| compound | symmetry | system | functional | result |
|---|---|---|---|---|
| L12 Pt3In | Pm-3m | Bi_{In} center, site fraction 1/8 | r2SCAN+SOC | DOS within ~0.4 eV of EF 0.583 states/eV per atom |
| rock-salt gallium(III) phosphide | Fm-3m | neutral V_{Ga} center, periodic cell with 32 atoms | PBEsol | DOS within ~0.4 eV of EF 0.458 states/eV per atom |
| UCuAs2 | P4/nmm | Ag substituting for Cu, 1 in 8 | PBEsol | DOS within ~0.4 eV of EF 1.534 states/eV per atom; spin polarisation of the electronic states near the Fermi level 75.36 %; net μ_spin per cell 17.5 Bohr magnetons; largest on-site spin moment 1.909 Bohr magnetons |
| rhombohedral Sr6Ga5N | R-3c | neutral V_{Ga} center (3-fold site), periodic cell with 24 atoms | HSE06 | DOS within ~0.4 eV of EF 0.389 states/eV per atom |
| orthorhombic Ti4AgCu3Al4 | Amm2 | neutral V_{Al} center (next to 1 Ag, 2 Al, 3 Cu and 6 Ti), periodic cell with 36 atoms | r2SCAN | DOS within ~0.4 eV of EF 0.551 states/eV per atom; spin polarisation of the electronic states near the Fermi level 2.07 %; largest on-site spin moment 1.244 Bohr magnetons |
| hexagonal HfPdZn4 | P6/mmm | Li_{Zn} center, site fraction 1/24 | r2SCAN+D3(BJ)+SOC | DOS within ~0.4 eV of EF 0.317 states/eV per atom |
| trigonal Sc3C2 | P-3m1 | neutral V_{C} center, periodic cell with 35 atoms | r2SCAN+D3(BJ) | DOS within ~0.4 eV of EF 0.424 states/eV per atom |
| orthorhombic Mn2FeCo | Pmm2 | - | HSE06 | DOS within ~0.4 eV of EF 0.730 states/eV per atom |
| orthorhombic Ir2AgPt3Ni2Al8 | Amm2 | - | PBEsol | DOS within ~0.4 eV of EF 0.338 states/eV per atom; enthalpy of mixing ΔH_mix from the I4mm end members IrPt2NiAl4 and IrAg2NiAl4 13.67 meV atom⁻¹ |
| monoclinic Ir3Se2Te4 | C2/m | - | HSE06 | DOS within ~0.4 eV of EF 0.143 states/eV per atom |
| hexagonal Mg3Ir2RhSn3 | P-62m | neutral Rh_{i} center, periodic cell with 27 atoms | rev-vdW-DF2 | DOS within ~0.4 eV of EF 0.465 states/eV per atom |
| Mg2HfZr3N6 | C2/m | - | PBEsol | DOS within ~0.4 eV of EF 0.214 states/eV per atom |